cuprite (Cu2O), substitutional Cl impurity at the O site (ClO) by DD-RSH-CAM (remark: this charge state isn't settled) → shortest Cl–Cu separation, defect charge +1 2.13 Å, displacement of Cl from the lattice site in charge state +1 0.01 Å, shortest Cl–Cu separation, defect charge 0 2.26 Å, displacement of Cl from the lattice site in charge state 0 1.52 Å, shortest Cl–Cu separation, defect charge -1 2.28 Å, displacement of Cl from the lattice site in charge state -1 1.69 Å